## AsBi2PSc4 (space group P2/m), 0.5 GPa
MS-B86bl results
near-Fermi-level density of states (DOS, window half-width ≈ 0.2 eV): 0.243 states/eV per atom

## Cd3S2Te2Zn (space group R3m)
r2SCAN+rVV10 results
V/N: 28.0 Å³/atom

## Al2AsIn3Sb4 (space group R3m)
optB88-vdW results
enthalpy of formation: -0.17 eV atom⁻¹

## discandium trisulfide (space group R-3c)
evGW@r2SCAN results
computed smallest valence-to-conduction band gap at the same k-point: 3.935 eV
measured: Sc2S3 (Fddd): band gap 2.8 eV

## CdO5Zn4 (space group R3m)
PBEsol results
remark: doubtful: the gap is so narrow that the bands may be crossed or inverted
computed Eg: 0.14 eV

## NSi2Y4 (space group I4/mmm)
PBEsol results
remark: without LO-TO splitting
highest-frequency Γ mode without LO–TO splitting: 509 cm-1

## ZnCd4S2Se3 (space group R3m), -1% biaxial strain in the (0001) plane
Stillinger-Weber (force field) results
V/N: 25.0 Å³/atom

## La2O4SeTeY2 (space group Amm2), +1% (001) biaxial strain
MACE-MPA-0+D3(BJ) (machine-learned potential) results
V/N: 19.7 Å³/atom

## TiZr2MoN4 (space group P3m1)
PBEsol results
density ρ: 7.276 g/cm3
average nearest-neighbor distance: 2.211 Å
a-axis length: 2.993 Å
unit-cell edge length c: 11.24 Å
mean bond length between the Zr site and its 6 nearest neighbours: 2.270 Å

## PbFCl-type FISr
r²SCAN results
enthalpy of formation: -3.23 eV atom⁻¹

## Br6ScSnTl (space group P312), under uniaxial strain of +1.5% in the [1-100] direction
HSE06+BSE results
EB of the lowest-lying direct exciton: 0.898 eV
first bright exciton energy EX: 2.717 eV
refractive index at 589 nm including excitonic effects: 2.456

## WC-type ZrS (space group P-6m2)
LDA results
near-Fermi-level density of states (DOS, window half-width ≈ 0.2 eV): 0.135 states/eV per atom

## Au2CuNiSn2 (space group Immm), 4 GPa
PET-OMat-S (machine-learned potential) results
remark: without LO-TO splitting
highest-frequency Γ mode without LO–TO splitting: 193 cm-1

## AuCuPd2V6 (space group Amm2)
AM05 results
remark: doubtful: it includes the strain energy of another functional's geometry
enthalpy of formation: -0.12 eV atom⁻¹

## In5GaP5As (space group P3m1), +2% biaxial strain in the (11-20) plane
r²SCAN results
V/N: 26.0 Å³/atom

## Cd4HgSTe4 (space group R3m), +0.8% (0001) biaxial strain
r2SCANh results
computed smallest valence-to-conduction band gap at the same k-point: 0.791 eV